1. Sn4CdSTe4 (R3m): PBE0 calculated minimum direct band gap 0.818 eV
2. PtNiGe2 (Pmc2_1): N12 calculated Eg 0.0 eV
3. Cd4ZnSTe4 (R3m): PET-OMAD-S (machine-learned potential) G_VRH 15.68 GPa, polycrystalline Young's modulus (Hill) 42.02 GPa, C11 67.51 GPa, C12 31.80 GPa, C13 29.64 GPa, C33 77.26 GPa
4. Sc2InAlN4 (Pm), ε = +2% along [010], all other strain components zero: DFT-HSE06 calculated Eg 2.8 eV
5. K2ScInI4Br2 (P-1): AM05 (remark: doubtful) CBM effective mass 1.08 m_0
6. Ta4Pd3Pt3 (Cmmm): DFT (LDA) (remark: doubtful: it includes the strain energy of another functional's geometry) E_form -0.5 eV atom⁻¹
7. MgTaAu2 (Pmmm): MS-B86bl E_form -0.3 eV atom⁻¹
8. CsCuC2 (P4/mmm): rev-vdW-DF2 (remark: doubtful) hole eff. mass (directional harmonic avg.) 0.965 m_0
9. La5Ga (Cmmm): LDA (VWN) electronic density of states near the Fermi level (within about 0.2 eV) 1.334 states/eV per atom
10. Y2Mn2IrRuGe4 (C222): DFT-PBEsol E_mix (ref. YMnRuGe2 and YMnIrGe2, both I-4m2) -6.146 meV atom⁻¹, ν (Hill average) 0.295, longitudinal sound velocity vl (polycrystalline) 5.179 km s⁻¹, vt (polycrystal) 2.792 km s⁻¹, Debye characteristic temperature from elastic data 362.1 K
11. In3P2Sb (Cm): PET-MAD-S 1.6+D3(BJ) (machine-learned potential) E_form -0.3 eV atom⁻¹
12. Na2MgSiTe4 (I-42m): r2SCAN+D4 hole eff. mass (directional harmonic avg.) 0.654 m_0